β-Si3N4(0001) with 6.0 NH2 and 6.0 NH per nm², etch step (*N)2(*NH)Si(CH3) + HF(g) → (*N)2(*NH)SiF + CH4(g) (HF replacing CH3), 1.50 nm² cell
functional: HSE06-D3(BJ)//r2SCAN+rVV10
theoretical initial thin-slab band gap including surface states: 4.18 eV
pre-reaction highest occupied energy level of the slab with respect to vacuum: -4.92 eV
E_LUMO (slab, before reaction, vs. vacuum): -0.74 eV
theoretical band gap E_g of the thin slab after reaction (surface states included, any gas-phase product removed): 4.37 eV
position of the slab's highest occupied electronic level after the step and loss of any gaseous product (vacuum level set to zero): -5.14 eV
slab LUMO energy vs. vacuum after reaction, with any gas-phase product removed: -0.77 eV

Si(111), with one H on each top Si atom, etch step (*Si)Si(OH)3 + H(g) → *Si• + SiH(OH)3(g) (H• breaking the last Si-Si back bond), 1.15 nm² cell
functional: HSE06-D3(BJ)//r2SCAN+rVV10
remark: its k-points omit Γ, so the gap may be too wide
theoretical initial thin-slab band gap including surface states: 1.85 eV
pre-reaction highest occupied energy level of the slab with respect to vacuum: -5.28 eV
E_LUMO (slab, before reaction, vs. vacuum): -3.43 eV
theoretical band gap E_g of the thin slab after reaction (surface states included, any gas-phase product removed): 1.51 eV
position of the slab's highest occupied electronic level after the step and loss of any gaseous product (vacuum level set to zero): -5.30 eV
slab LUMO energy vs. vacuum after reaction, with any gas-phase product removed: -3.79 eV

α-cristobalite SiO2(101) slab with 4.9 single Si–OH groups per square nanometer of surface, reaction O-SiMe(NMe2)2* + NH3 → O-SiMe(NH2)(NMe2)* + HNMe2 (co-reactant's ligand exchange; following O-H* + SiMe(NMe2)3 → O-SiMe(NMe2)2* + HNMe2; the grafted Si is bonded to one O of the surface), 1.63 nm² cell
functional: HSE06-D3(BJ)//r2SCAN+rVV10
theoretical band gap of the thin slab before the reaction step (surface states included): 4.94 eV
vacuum-aligned highest occupied eigenvalue of the initial slab: -5.80 eV
pre-reaction slab LUMO (vs. vacuum): -0.86 eV
theoretical E_gap (thin slab, incl. surface states, TS): 5.44 eV
theoretical thin-slab E_g including surface states after reaction and desorption of any gaseous byproduct: 5.76 eV
ε_HOMO of the product slab relative to the vacuum level after removal of any volatile product: -6.61 eV

clean AlN(11-20) surface, reaction N2H4(g) → N2H3* + H* (dissociative adsorption; N2H3 goes to the Al atom and H to the N atom) at two bonded surface atoms (bare Al and bare N), 1.07 nm² cell
functional: HSE06-D3(BJ)//r2SCAN+rVV10
remark: its k-points omit Γ, so the gap may be too wide
theoretical band gap of the thin slab before the reaction step (surface states included): 4.75 eV
vacuum-aligned highest occupied eigenvalue of the initial slab: -6.55 eV
pre-reaction slab LUMO (vs. vacuum): -1.80 eV
theoretical E_gap (thin slab, incl. surface states, TS): 4.48 eV
theoretical thin-slab band gap including surface states with the products adsorbed: 4.35 eV

clean AlAs(001)-c(4×4)β, reaction GaCl(g) → GaCl* (adsorption of a growth species), 1.28 nm² cell
functional: HSE06-D3(BJ)//r2SCAN+rVV10
remark: a bond of the slab itself opens; its k-points omit Γ, so the gap may be too wide
theoretical gap of the thin slab with its surface states before adsorption: 1.64 eV
HOMO energy of the slab before adsorption vs. vacuum: -5.56 eV
lowest unoccupied orbital energy of the substrate slab before adsorption, relative to vacuum: -3.92 eV
theoretical thin-slab gap after adsorption of the molecule: 1.14 eV
vacuum-aligned HOMO energy of the slab with the molecule adsorbed: -5.58 eV
LUMO level of the slab with the molecule adsorbed (vacuum level = 0): -4.44 eV

(111) surface of germanium with every outermost atom terminated by a single hydrogen atom, etch step (*Ge)GeH2Cl → *GeCl + GeH2(g) (GeH2 leaving), 1.25 nm² cell
functional: HSE06-D3(BJ)//r2SCAN+rVV10
remark: its k-points omit Γ, so the gap may be too wide; the saddle covers only part of the step
theoretical electronic gap of the thin slab model at the TS geometry, counting surface states: 1.71 eV

bare m-ZrO2(-111), etch step SF4(g) → F (on 1 Zr) + SF3 (on 1 O and 2 Zr) (SF4 breaking its S-F bond), 1.33 nm² cell
functional: r2SCAN+rVV10
theoretical initial thin-slab band gap including surface states: 4.16 eV
theoretical band gap of the thin slab with adsorbed products, including surface states: 4.14 eV

(2×1)-reconstructed Si0.5Ge0.5(100) surface with each dimer atom terminated by one hydrogen atom, etch step (*Ge)(*Si)(*SiH)Ge(OH) + H2O(g) + H2O(g) → (*Si)(*SiH)Ge(OH)2 + *GeH + H2O(g) (H2O breaking the Ge-Ge back bond, with a second H2O as the proton's relay), at the Ge that starts bonded to O at 1.81, Si at 2.40, Si at 2.47 and Ge at 2.45 Å, whose 2.45 Å bond breaks, 1.22 nm² cell
functional: HSE06-D3(BJ)//r2SCAN+rVV10
remark: its k-points omit Γ, so the gap may be too wide; one random arrangement of the alloy
theoretical initial thin-slab band gap including surface states: 2.04 eV
pre-reaction highest occupied energy level of the slab with respect to vacuum: -5.28 eV
E_LUMO (slab, before reaction, vs. vacuum): -3.24 eV
theoretical electronic gap of the thin slab model at the TS geometry, counting surface states: 1.93 eV
theoretical band gap E_g of the thin slab after reaction (surface states included, any gas-phase product removed): 2.15 eV
position of the slab's highest occupied electronic level after the step and loss of any gaseous product (vacuum level set to zero): -5.43 eV